Computed values

## AuPSr (space group #187), (11-20)-oriented surface, slab thickness = 8.5 Å
MS1 results
calculated Eg: 0.28 eV

## GeSi6Sn (space group #156), neutral Ge antisite on the Si site (Ge_Si) (site 4 of 6), 32-atom host supercell
PBEsol results
DOS within ~0.4 eV of EF: 0.106 states/eV per atom

## CaIrO3 (space group #148), (0001)-oriented surface, slab thickness = 9.7 Å
r2SCAN results
surface energy σ: 0.66 J/m²

## Y2Cu6Al (space group P-3m1), (11-20) surface, 10.7 Å film
r2SCAN results
mean nearest-neighbor separation: 2.530 Å
z_max − z_min of the slab's atomic positions: 10.21 Å
separation of the closest pair of atoms: 2.375 Å

## MgCu2 (space group P63/mmc)
MS-PBEl results
DOS within ~0.4 eV of EF: 0.384 states/eV per atom

## TiAl8 (space group I4/mmm), (001) surface, 3.9 Å film
PBEsol results
workfunction: 4.34 eV

## MgCd2Zn4O7 (space group Cm), neutral O vacancy (site 4 of 7), 42-atom cell, from the pure elements
BEEF-vdW results
remark: doubtful: it includes the strain energy of another functional's geometry
formation energy E_f: 3.63 eV

## WAl3 (space group Pmm2), neutral Al vacancy (site 1 of 3), 32-atom cell
r2SCAN results
average outward displacement of the defect's nearest neighbors: -0.043 Å
max. displacement of host atoms: 0.098 Å

## RuSb2Y6 (space group #189)
PET-MAD-S 1.6 (machine-learned potential) results
formation energy per atom: -0.82 eV atom⁻¹

## AsISr2 (space group #166), (11-20)-oriented surface, slab thickness = 13.7 Å
EV93 results
calculated lowest direct band-gap energy E_dir: 1.176 eV

## Ba2Bi3Pd4Sb (space group #21), Pt on the Pd site (Pt_Pd) (site 2 of 3), 1 out of 12
LDA results
DOS within ~0.4 eV of EF: 0.518 states/eV per atom

## Ru3V (space group #194)
PBEsol results
volume: 13.2 Å3/atom

## SrMg2SnSi (space group I4mm), (100) surface, 9.2 Å film
PET-MAD-S 1.6 (machine-learned potential) results
surface energy σ: 0.94 J/m²

## Pd2Si (space group #225)
AM05 results
DOS within ~0.4 eV of EF: 0.477 states/eV per atom

## Ag2AlY4Zn (space group #166)
BEEF-vdW results
DOS within ~0.2 eV of EF: 0.983 states/eV per atom

## Mo4Si3Ta (space group #15), neutral Si-site vacancy (V_Si) (next to 8 Mo and 2 Ta), 32-atom host supercell
HSE06 results
DOS within ~0.4 eV of EF: 0.470 states/eV per atom

## La4SSe5 (space group #71)
PBEsol results
Debye temperature (elastic): 214.2 K

## O3SiZn (space group #62)
HLE17 results
calculated lowest direct band-gap energy E_dir: 4.761 eV

## Cd8S5Te3 (space group #8), neutral S-site vacancy (V_S) (site 2 of 5), 32-atom host supercell, chemical potentials taken from the elemental phases
PBEsol results
formation energy E_f: 2.79 eV

## Li2PdSb (space group #216)
vdW-DF3-opt1 results
DOS within ~0.4 eV of EF: 0.315 states/eV per atom

## PtS5Se5Sn4 (space group #8), 2D sheet, 1 layer thick
rev-vdW-DF2 results
formation energy per atom: -0.35 eV atom⁻¹

## ε-OTi, Na on the Ti site (Na_Ti) (6-fold site), 1 out of 18
r2SCAN results
cell length a: 5.001 Å
lattice constant c: 2.863 Å
average distance from the dopant site to its 6 nearest neighbors: 2.175 Å
change in average atomic volume: 0.764 %

## Rh2SnY (space group #194), (10-10)-oriented surface, slab thickness = 3.8 Å
PBEsol results
workfunction: 3.59 eV

## Ir4SrY (space group #216), neutral Ir antisite on the Y site (Ir_Y), 24-atom host supercell, chemical potentials taken from the elemental phases
r2SCAN+D3(BJ)+SOC results
formation energy E_f: 4.93 eV